Calculated properties

With rev-vdW-DF2//r²SCAN+rVV10, we obtain for the reaction O-WF5* + iPrOH → O-WF4(OiPr)* + HF (co-reactant's ligand exchange; following O-H* + WF6 → O-WF5* + HF; the grafted W is bonded to one O of the surface) on hydroxylated α-cristobalite SiO$_2$(101) (single silanols, 4.9 OH/nm²) (1.63 nm² cell) (remark: not checked against measurements) a ΔE$_{ads}$ of the pre-reaction complex (negative when bound) of -0.90 eV, an E$_{rxn}$ (non-interacting reactants to non-interacting products) of -0.34 eV, an overall reaction energy at the most favourable site found (isolated reactants → isolated products) of -0.44 eV, a ΔE (separated reactants → adsorbed products, before desorption) of -0.60 eV and a ΔE$_{des}$ (gaseous product) of 0.25 eV.
Calculations on the etch step (*Si)2(*SiCl)SiCl + FNO(g) → (*Si)(*SiCl)SiClF + *Si(NO) (FNO breaking the Si-Si back bond) on Si(100)-(2×1), with one Cl on each dimer atom (1.18 nm² cell) with r²SCAN+rVV10 (remark: not checked against measurements) yield a ΔE$_{ads}$ prior to reaction (< 0 when bound) of -0.21 eV.